DFT results

According to HSE, monoclinic Sr3CaSb4N4 (Cm) has an energy relative to the composition-weighted average of CaSbN and SrSbN in their P21/m forms of 8.786 meV atom⁻¹.